Crystal	Symmetry	System	Theory	Result
Pd2Nb	C2/m	-	PBEsol+SOC	theoretical Eg 0.00 eV
ordered Sn0.6Si0.3Ge0.1	R3m	under 6 GPa	r2SCAN meta-GGA	V/N 26.6 Å³ per atom
calcium indate (CaIn2O4)	Fd-3m	in the unit cell of CaY2O4	r2SCAN meta-GGA	lowest zone-centre optic mode frequency (negative when imaginary) 97.80 cm-1; mean high-frequency relative permittivity 3.856; directionally averaged long-wavelength refractive index 1.964; birefringence Δn (ne − no) 0.000
AlZnMg	Imma	-	WC	electronic DOS in a window of about ±0.2 eV centered on the Fermi energy 0.376 states/eV per atom